Relaxed structures from a DFT study of S on P's site in InAl3P4 (P-43m)

They can include metastable forms and reference structures, such as a clean host or a free molecule. Learned potentials proposed many of the starting structures, and made any amorphous part.

A periodic cell (Al18In6P23S, charge +1), relaxed in r2SCAN:
48
Lattice="-5.5794 -5.5794 5.5794 -5.5794 5.5794 5.5794 -5.5794 0 -11.1589" pbc="T T T"
P -7.036 -1.456 -9.681
P -7.024 1.441 -7.035
Al -8.336 -2.763 -5.605
In -5.577 -0.009 -5.561
Al -8.361 2.786 -5.577
S -9.708 -4.126 -4.135
P -7.043 -1.47 -4.11
P -9.701 1.457 -4.127
Al -11.183 -2.766 -2.763
Al -8.366 0.012 -2.791
Al -2.792 0.001 -2.789
Al -11.152 2.785 -2.785
P -7.04 -4.106 -1.47
P -15.257 -1.454 -1.461
P -9.684 -1.474 -1.474
P -4.122 -1.452 -1.457
P -12.616 1.443 -1.452
P -7.032 1.46 -1.458
P -9.709 4.138 -1.464
Al -8.369 -2.797 0.011
In -11.138 -0.009 -0.013
In -5.579 0 -0.002
Al -8.357 2.8 -0.006
P -12.614 -1.444 1.442
P -9.691 1.454 1.439
P -9.71 -4.121 1.464
P -7.032 -1.458 1.452
P -4.126 1.453 1.463
P -7.033 4.135 1.454
Al -11.161 -2.781 2.798
Al -5.571 -2.791 2.773
Al -13.913 -0.02 2.816
Al -8.362 0.001 2.784
Al -2.801 0 2.799
Al -11.137 2.783 2.781
Al -5.582 2.795 2.783
P -7.036 -4.1 4.121
P -4.136 -1.465 4.136
P -9.699 -1.45 4.12
P -7.036 1.466 4.116
In -5.649 5.513 5.507
Al -8.385 -2.788 5.585
In -11.163 0 5.565
In -5.584 0.02 5.569
Al -8.37 2.793 5.572
P -7.02 -1.463 7.02
P -9.7 1.453 7.022
Al -8.361 0.001 8.35

A periodic cell (Al18In6P23S, charge -1), relaxed in r2SCAN with forces of up to 0.13 eV/Å left:
48
Lattice="-5.5794 -5.5794 5.5794 -5.5794 5.5794 5.5794 -5.5794 0 -11.1589" pbc="T T T"
P -6.956 1.457 -7.108
Al -8.355 -2.55 -5.65
In -5.493 0.046 -5.583
Al -8.336 2.763 -5.647
In -10.664 5.217 -5.09
S -9.723 -3.564 -4.15
P -7.001 -1.353 -4.143
P -9.731 1.497 -4.141
Al -5.65 -2.805 -2.805
Al -11.217 -2.556 -2.767
Al -8.388 0.052 -2.805
Al -11.245 2.773 -2.766
Al -5.549 2.766 -2.796
Al -2.705 0.017 -2.697
P -7.198 -4.205 -1.62
P -4.166 -1.469 -1.486
P -9.709 -1.363 -1.412
P -12.727 1.461 -1.412
P -7.033 1.459 -1.446
P -9.747 4.053 -1.431
Al -8.369 -2.814 -0.05
In -11.213 0.036 0.036
In -5.579 -0.02 0.007
Al -8.384 2.78 0.017
P -12.589 -1.526 1.43
P -7.051 -1.488 1.445
P -4.132 1.481 1.422
P -7.056 4.138 1.44
P -9.62 -4.128 1.491
P -1.552 -1.516 1.454
P -9.731 1.463 1.471
Al -14.242 -0.183 2.504
Al -2.784 0.04 2.724
Al -5.609 2.79 2.748
Al -5.632 -2.841 2.834
Al -8.393 -0.019 2.766
P -4.154 -1.369 4.037
P -4.102 4.056 4.035
P -9.683 -1.482 4.115
P -7.064 1.453 4.091
P -6.861 -4.257 4.306
Al -8.312 -2.833 5.544
In -11.244 -0.001 5.471
Al -8.426 2.775 5.543
In -5.59 0.026 5.565
P -7.107 -1.363 7.013
P -9.802 1.456 6.976
Al -8.471 0.039 8.339

A periodic cell (Al18In6P23S, charge -1), relaxed in r2SCAN with forces of up to 0.20 eV/Å left:
48
Lattice="-5.5794 -5.5794 5.5794 -5.5794 5.5794 5.5794 -5.5794 0 -11.1589" pbc="T T T"
P -6.956 1.413 -7.098
Al -8.326 -2.606 -5.659
Al -8.339 2.748 -5.656
In -5.479 0.007 -5.586
In -10.694 5.169 -5.133
P -6.993 -1.391 -4.151
P -9.715 1.459 -4.155
S -9.673 -3.64 -4.125
Al -11.205 -2.61 -2.753
Al -8.374 0.018 -2.81
Al -5.549 2.746 -2.803
Al -11.226 2.755 -2.792
Al -2.694 -0.019 -2.713
P -7.179 -4.241 -1.622
P -4.153 -1.504 -1.5
P -9.729 4.051 -1.469
P -9.691 -1.403 -1.418
P -12.691 1.422 -1.436
P -7.026 1.434 -1.448
Al -8.347 -2.849 -0.053
In -5.574 -0.063 -0.011
In -11.197 -0.005 0.023
Al -8.392 2.757 -0.002
P -12.597 -1.538 1.421
P -7.035 -1.523 1.444
P -4.125 1.426 1.404
P -7.052 4.092 1.428
P -9.616 -4.153 1.485
P -9.725 1.427 1.46
Al -14.238 -0.157 2.475
Al -2.78 -0.008 2.725
Al -5.599 2.744 2.727
Al -5.614 -2.887 2.824
Al -8.385 -0.056 2.761
Al -11.219 2.74 2.769
P -4.147 -1.421 4.047
P -4.101 4.019 4.006
P -9.676 -1.516 4.117
P -7.058 1.419 4.078
P -6.848 -4.3 4.3
Al -8.3 -2.874 5.541
In -11.24 -0.042 5.472
In -5.578 -0.003 5.549
Al -8.431 2.73 5.533
P -7.068 -1.413 7.001
P -9.788 1.4 6.967
P -7.146 4.017 7.021
Al -8.444 -0.01 8.326

A periodic cell (Al18In6P23S, charge -1), relaxed in r2SCAN with forces of up to 0.14 eV/Å left:
48
Lattice="-5.5794 -5.5794 5.5794 -5.5794 5.5794 5.5794 -5.5794 0 -11.1589" pbc="T T T"
Al -8.348 -0.011 -8.384
P -9.667 -1.485 -7.065
P -6.986 1.424 -7.055
Al -8.351 -2.821 -5.609
In -5.546 -0.036 -5.605
Al -8.319 2.765 -5.598
S -9.712 -4.162 -4.183
P -7.028 -1.494 -4.159
P -9.688 1.421 -4.169
P -12.58 -1.48 -4.14
P -12.608 4.081 -4.032
Al -11.129 -2.823 -2.825
Al -8.348 -0.011 -2.833
Al -2.711 -0.025 -2.763
Al -11.12 2.762 -2.799
P -7.043 -4.136 -1.505
P -15.144 -1.492 -1.496
P -9.672 -1.491 -1.508
P -4.11 -1.485 -1.498
P -12.587 1.424 -1.464
P -7.013 1.434 -1.501
P -9.665 4.111 -1.5
In -5.551 -0.028 -0.052
Al -8.365 -2.826 -0.025
In -11.129 -0.039 -0.039
Al -8.33 2.771 -0.039
P -9.682 -4.162 1.439
P -12.597 -1.46 1.433
P -7.012 -1.474 1.395
P -9.673 1.424 1.413
P -4.118 1.429 1.428
P -7.01 4.107 1.413
Al -5.542 -2.782 2.735
Al -13.944 0.006 2.741
Al -11.135 -2.811 2.756
Al -8.329 -0.044 2.767
Al -11.138 2.757 2.75
Al -5.556 2.811 2.795
P -7.023 -4.012 4.081
P -9.697 -1.469 4.097
P -7.005 1.416 4.093
In -6.187 4.931 4.926
In -5.577 -0.061 5.521
In -11.159 -0.022 5.535
Al -8.305 2.81 5.542
Al -8.362 -2.779 5.568
P -9.681 1.431 6.978
Al -8.336 -0.013 8.332

A periodic cell (Al36In12P47S, charge +1), relaxed in r2SCAN:
96
Lattice="5.5794 11.1589 5.5794 5.5794 5.5794 -11.1589 -5.5794 11.1589 -5.5794" pbc="T T T"
P 1.443 15.288 -12.616
Al 2.791 13.946 -11.155
In -0.003 16.738 -11.137
Al 2.784 19.517 -11.147
P 4.136 9.696 -9.721
P 1.454 12.607 -9.702
P -1.46 15.274 -9.702
P 4.125 15.279 -9.706
P 1.456 18.187 -9.693
P 4.123 20.855 -9.711
Al 2.794 11.15 -8.368
Al 0.001 13.947 -8.366
Al 5.58 13.947 -8.369
Al 2.789 16.726 -8.367
Al 5.573 19.521 -8.371
Al 2.787 22.302 -8.371
Al 5.585 25.089 -8.369
Al 5.548 8.398 -8.337
P 4.128 7.022 -7.045
P 1.457 9.694 -7.04
P 7.042 9.688 -7.044
P -1.466 12.601 -7.032
P 4.119 12.615 -7.044
P 1.45 15.278 -7.03
P 7.031 15.284 -7.031
P 4.114 18.192 -7.042
P 1.451 20.855 -7.033
P 7.029 20.856 -7.035
P 4.115 23.771 -7.046
Al 2.793 8.368 -5.579
In 0.023 11.159 -5.583
In 5.572 11.161 -5.586
Al 2.791 13.945 -5.581
Al 8.357 13.936 -5.585
Al -2.757 13.978 -5.611
In -0.006 16.74 -5.588
In 5.571 16.741 -5.582
Al 2.785 19.521 -5.581
Al 8.351 19.526 -5.575
In 5.572 22.317 -5.584
Al 2.79 25.103 -5.585
P 1.458 7.027 -4.126
P -1.456 9.709 -4.138
P 4.13 9.699 -4.131
S -4.123 12.61 -4.124
P 1.467 12.608 -4.124
P 7.037 12.604 -4.123
P -1.464 15.268 -4.118
P 4.126 15.276 -4.13
P 9.703 15.275 -4.113
P 1.456 18.183 -4.122
P 7.033 18.192 -4.119
P 4.122 20.857 -4.127
Al 2.791 5.57 -2.786
Al 0.004 8.366 -2.789
Al 5.578 8.366 -2.789
Al -2.756 11.118 -2.757
Al 2.793 11.146 -2.791
Al 0.012 13.937 -2.797
Al 5.578 13.942 -2.794
Al 2.789 16.722 -2.793
Al 8.355 16.733 -2.791
Al -0.005 19.516 -2.802
Al 5.574 19.524 -2.79
Al 2.789 22.312 -2.805
P -1.469 7.039 -1.47
P 4.116 7.035 -1.461
P 1.454 9.699 -1.456
P -1.47 12.621 -1.47
P 4.118 12.612 -1.466
P 1.449 15.275 -1.458
P 7.033 15.277 -1.458
P -1.46 18.193 -1.461
P 4.113 18.192 -1.464
P 1.468 20.854 -1.456
P 1.439 4.115 -1.444
In -0.004 5.607 -0.005
Al 2.791 8.367 0
In -0.001 11.151 -0.002
In 5.578 11.162 -0.01
Al 2.789 13.941 -0.007
In -0.003 16.734 -0.004
In 5.575 16.737 -0.008
Al 2.791 19.509 0.006
P 4.124 15.277 1.448
P 1.458 7.038 1.458
P 4.128 9.705 1.45
P 1.452 12.615 1.452
P 7.04 12.613 1.453
P 1.458 18.185 1.458
Al 2.786 5.581 2.785
Al 2.778 11.146 2.778
Al 5.584 13.947 2.771
Al 2.789 16.722 2.788
P 4.112 12.634 4.112
In 5.498 11.086 5.497

A periodic cell (Al18In6P23S, charge +1), relaxed in HSE06:
48
Lattice="-5.5794 -5.5794 5.5794 -5.5794 5.5794 5.5794 -5.5794 0 -11.1589" pbc="T T T"
P -7.034 -1.451 -9.683
P -7.021 1.438 -7.03
Al -8.336 -2.762 -5.604
In -5.576 -0.011 -5.563
Al -8.361 2.787 -5.576
S -9.712 -4.13 -4.138
P -7.041 -1.465 -4.112
P -9.706 1.454 -4.13
Al -11.184 -2.766 -2.763
Al -8.366 0.014 -2.791
Al -2.792 0.004 -2.789
Al -11.153 2.785 -2.785
P -7.037 -4.11 -1.465
P -15.258 -1.452 -1.46
P -9.684 -1.472 -1.473
P -4.123 -1.45 -1.456
P -7.03 1.456 -1.452
P -9.709 4.139 -1.463
P -12.613 1.439 -1.447
Al -8.369 -2.796 0.012
In -11.136 -0.011 -0.015
In -5.578 -0.002 -0.004
Al -8.357 2.8 -0.005
P -12.611 -1.439 1.439
P -9.695 1.451 1.435
P -9.714 -4.124 1.461
P -7.029 -1.453 1.45
P -4.13 1.45 1.459
P -7.031 4.141 1.452
Al -11.162 -2.781 2.798
Al -5.572 -2.791 2.773
Al -13.913 -0.017 2.817
Al -8.362 0.003 2.784
Al -2.801 0.003 2.8
Al -11.138 2.783 2.781
Al -5.583 2.795 2.783
P -7.033 -4.103 4.127
P -4.137 -1.463 4.137
P -9.7 -1.448 4.121
P -7.033 1.463 4.122
In -5.647 5.51 5.505
Al -8.385 -2.788 5.586
In -11.162 -0.003 5.563
In -5.582 0.017 5.567
Al -8.37 2.793 5.573
P -7.018 -1.458 7.018
P -9.704 1.45 7.019
Al -8.361 0.004 8.35

A periodic cell (Al18In6P23S, charge -1), relaxed in HSE06:
48
Lattice="-5.5794 -5.5794 5.5794 -5.5794 5.5794 5.5794 -5.5794 0 -11.1589" pbc="T T T"
P -6.96 1.456 -7.099
Al -8.357 -2.549 -5.653
In -5.495 0.045 -5.584
Al -8.337 2.781 -5.649
In -10.663 5.21 -5.083
S -9.729 -3.561 -4.155
P -7.002 -1.353 -4.14
P -9.728 1.502 -4.147
Al -5.655 -2.806 -2.795
Al -11.223 -2.556 -2.768
Al -8.387 0.056 -2.802
Al -11.243 2.784 -2.769
Al -2.692 0.029 -2.694
P -7.205 -4.217 -1.625
P -4.159 -1.462 -1.493
P -9.708 -1.365 -1.412
P -12.714 1.461 -1.412
P -7.029 1.463 -1.439
P -9.74 4.053 -1.427
Al -8.362 -2.816 -0.053
In -11.21 0.036 0.036
In -5.579 -0.026 0.001
Al -8.386 2.776 0.027
P -12.577 -1.531 1.435
P -7.048 -1.487 1.443
P -1.555 -1.512 1.445
P -4.13 1.477 1.405
P -7.055 4.138 1.443
P -9.618 -4.132 1.488
P -9.736 1.458 1.482
Al -14.244 -0.196 2.493
Al -2.786 0.042 2.723
Al -5.605 2.785 2.742
Al -5.645 -2.851 2.838
Al -11.118 -2.815 2.79
Al -8.39 -0.023 2.773
P -4.165 -1.369 4.033
P -4.117 4.068 4.034
P -9.691 -1.472 4.13
P -7.064 1.459 4.09
P -6.841 -4.277 4.326
Al -8.302 -2.837 5.532
In -11.258 0.004 5.474
Al -8.435 2.772 5.542
In -5.591 0.031 5.559
P -7.109 -1.358 7.005
P -9.812 1.452 6.975
Al -8.469 0.045 8.339

A periodic cell (Al18In6P23S, net moment 1 μB), relaxed in HSE06:
48
Lattice="-5.5794 -5.5794 5.5794 -5.5794 5.5794 5.5794 -5.5794 0 -11.1589" pbc="T T T"
P -7.032 1.457 -7.044
Al -8.341 -2.73 -5.616
In -5.589 0.001 -5.579
Al -8.369 2.804 -5.584
S -9.716 -4.112 -4.136
P -7.046 -1.455 -4.12
P -9.716 1.463 -4.137
Al -11.2 -2.729 -2.762
Al -8.384 0.017 -2.806
Al -2.797 0.021 -2.794
Al -11.164 2.804 -2.789
Al -5.592 2.794 -2.789
P -7.058 -4.117 -1.479
P -9.697 -1.459 -1.471
P -4.135 -1.439 -1.467
P -12.63 1.459 -1.458
P -7.05 1.463 -1.464
P -9.715 4.142 -1.467
Al -8.373 -2.797 0.001
In -11.162 0 -0.023
In -5.59 0.018 -0.01
Al -8.37 2.794 -0.007
P -12.624 -1.437 1.439
P -7.047 -1.441 1.445
P -9.716 1.462 1.436
P -7.045 4.147 1.443
P -9.718 -4.111 1.451
P -1.478 -1.455 1.472
P -4.137 1.459 1.455
Al -5.592 -2.781 2.763
Al -13.941 -0.015 2.793
Al -8.373 0.026 2.782
Al -2.804 0 2.794
Al -11.156 2.782 2.783
Al -5.6 2.803 2.771
P -7.04 -4.099 4.126
P -4.144 -1.458 4.117
P -9.71 -1.441 4.109
P -7.04 1.471 4.121
In -5.662 5.487 5.502
Al -8.399 -2.779 5.574
In -11.168 0.014 5.561
In -5.591 0.001 5.566
Al -8.389 2.801 5.561
P -7.045 -1.451 7.017
P -9.713 1.461 7.022
Al -8.374 0.001 8.354
P -9.693 -1.455 9.687

A periodic cell (Al18In6P23S, charge +1), relaxed in DD-RSH-CAM:
48
Lattice="-5.5794 -5.5794 5.5794 -5.5794 5.5794 5.5794 -5.5794 0 -11.1589" pbc="T T T"
P -7.036 -1.456 -9.681
P -7.024 1.441 -7.035
Al -8.336 -2.763 -5.605
In -5.577 -0.009 -5.561
Al -8.361 2.786 -5.577
S -9.708 -4.126 -4.135
P -7.043 -1.47 -4.11
P -9.701 1.457 -4.127
Al -11.183 -2.766 -2.763
Al -8.366 0.012 -2.791
Al -2.792 0.001 -2.789
Al -11.152 2.785 -2.785
P -7.04 -4.106 -1.47
P -15.257 -1.454 -1.461
P -9.684 -1.474 -1.474
P -4.122 -1.452 -1.457
P -12.616 1.443 -1.452
P -7.032 1.46 -1.458
P -9.709 4.138 -1.464
Al -8.369 -2.797 0.011
In -11.138 -0.009 -0.013
In -5.579 0 -0.002
Al -8.357 2.8 -0.006
P -12.614 -1.444 1.442
P -9.691 1.454 1.439
P -9.71 -4.121 1.464
P -7.032 -1.458 1.452
P -4.126 1.453 1.463
P -7.033 4.135 1.454
Al -11.161 -2.781 2.798
Al -5.571 -2.791 2.773
Al -13.913 -0.02 2.816
Al -8.362 0.001 2.784
Al -2.801 0 2.799
Al -11.137 2.783 2.781
Al -5.582 2.795 2.783
P -7.036 -4.1 4.121
P -4.136 -1.465 4.136
P -9.699 -1.45 4.12
P -7.036 1.466 4.116
In -5.649 5.513 5.507
Al -8.385 -2.788 5.585
In -11.163 0 5.565
In -5.584 0.02 5.569
Al -8.37 2.793 5.572
P -7.02 -1.463 7.02
P -9.7 1.453 7.022
Al -8.361 0.001 8.35

A periodic cell (Al18In6P23S, charge -1), relaxed in DD-RSH-CAM:
48
Lattice="-5.5794 -5.5794 5.5794 -5.5794 5.5794 5.5794 -5.5794 0 -11.1589" pbc="T T T"
P -6.962 1.459 -7.1
Al -8.361 -2.551 -5.652
In -5.496 0.043 -5.583
Al -8.337 2.784 -5.648
In -10.673 5.225 -5.093
S -9.733 -3.568 -4.16
P -7.007 -1.357 -4.138
P -9.726 1.506 -4.145
Al -5.656 -2.806 -2.795
Al -11.221 -2.557 -2.772
Al -8.387 0.057 -2.802
Al -11.242 2.787 -2.77
Al -5.537 2.762 -2.789
Al -2.691 0.028 -2.694
P -7.207 -4.216 -1.628
P -4.157 -1.464 -1.496
P -9.705 -1.369 -1.416
P -12.716 1.465 -1.414
P -7.03 1.464 -1.44
P -9.736 4.049 -1.428
Al -8.362 -2.817 -0.053
In -11.21 0.034 0.035
In -5.578 -0.026 0.002
Al -8.386 2.774 0.029
P -12.578 -1.534 1.439
P -7.051 -1.489 1.446
P -1.556 -1.509 1.445
P -4.128 1.48 1.409
P -7.057 4.135 1.445
P -9.614 -4.131 1.491
P -9.734 1.459 1.485
Al -14.24 -0.197 2.496
Al -2.786 0.043 2.724
Al -5.605 2.786 2.744
Al -5.645 -2.851 2.838
Al -8.39 -0.023 2.774
P -4.163 -1.372 4.029
P -4.115 4.07 4.033
P -9.687 -1.476 4.128
P -7.066 1.461 4.089
P -6.84 -4.277 4.326
Al -8.302 -2.838 5.533
In -11.257 0.004 5.474
Al -8.435 2.774 5.542
In -5.59 0.029 5.56
P -7.112 -1.36 7.007
P -9.81 1.455 6.977
Al -8.469 0.047 8.339

A periodic cell (Al18In6P23S, net moment 1 μB), relaxed in DD-RSH-CAM:
48
Lattice="-5.5794 -5.5794 5.5794 -5.5794 5.5794 5.5794 -5.5794 0 -11.1589" pbc="T T T"
P -7.036 1.458 -7.043
Al -8.339 -2.736 -5.615
In -5.591 0 -5.575
Al -8.37 2.806 -5.583
S -9.726 -4.117 -4.149
P -7.048 -1.459 -4.115
P -9.72 1.462 -4.142
Al -11.196 -2.736 -2.762
Al -8.386 0.019 -2.809
Al -2.793 0.02 -2.788
Al -11.161 2.806 -2.791
Al -5.592 2.794 -2.787
P -7.061 -4.108 -1.481
P -9.691 -1.462 -1.474
P -4.136 -1.439 -1.467
P -12.628 1.46 -1.464
P -7.051 1.464 -1.466
P -9.714 4.145 -1.47
Al -8.377 -2.799 0.008
In -11.158 -0.002 -0.025
In -5.584 0.027 -0.007
Al -8.371 2.796 -0.01
P -12.624 -1.438 1.441
P -7.041 -1.442 1.442
P -9.71 1.459 1.434
P -7.047 4.144 1.445
P -9.719 -4.116 1.458
P -1.479 -1.455 1.473
P -4.131 1.464 1.464
Al -5.59 -2.783 2.764
Al -13.945 -0.006 2.786
Al -8.371 0.021 2.78
Al -2.806 -0.003 2.799
Al -11.151 2.779 2.78
Al -5.599 2.807 2.774
P -7.037 -4.097 4.129
P -4.145 -1.461 4.121
P -9.712 -1.44 4.111
P -7.043 1.475 4.114
In -5.662 5.487 5.505
Al -8.401 -2.78 5.573
In -11.175 0.017 5.561
In -5.602 0 5.562
Al -8.388 2.803 5.56
P -7.046 -1.458 7.02
P -9.711 1.463 7.02
Al -8.373 0.001 8.35
P -9.691 -1.451 9.687
